Task: estimate the HSE06 ΔSCF on r²SCAN+rVV10 geometries result for a surface Zn atom (bonded to 3 O, and to O of the adsorbate; 0.1 Å above the adsorbate-free surface's top heavy atom) beside reacted MoO2Cl2 (split into ClMoO2 (on O and Zn) and Cl (on Zn)) on bare w-ZnO(101̄0) (at a coverage of 0.75/nm²) (remark: its lab check passed, but had no case like this; its calibration, in a metal, may not carry over; other products may be lower).
Answer: Zn 2p3/2 binding energy (referenced to the vacuum level of the adsorbate-free surface, calibrated to one measured line) 1026.58 eV